Computed values

Sr2AlNbO6 (strontium aluminum niobate) (space group Fm-3m, #225), (110) biaxial strain, ε = -0.5%
functional: GGA-PBEsol
wavenumber of the lowest-lying optical phonon at the Brillouin zone centre (negative if imaginary): -58.90 cm^-1
mean clamped-ion dielectric constant: 4.640
direction-averaged n(0): 2.154

C3PtSi3Sn (space group Pm, #6)
functional: GGA-PBEsol
ΔEf: 0.16 eV/atom

Ba2AgP (space group R3m)
functional: GGA-PBEsol
electron effective mass m*: 0.39 m_0

MgSn2Y (space group P4/mmm, #123), [001], [110] shear strain component = +0.75%
functional: rMS-RPBEl
N(E) within ~0.2 eV of EF: 0.462 states/eV per atom
mean Fermi velocity ⟨vF⟩: 7.145 10⁵ m/s
energy relative to the unstrained structure: 0.131 meV atom⁻¹
shear stress: 0.220 GPa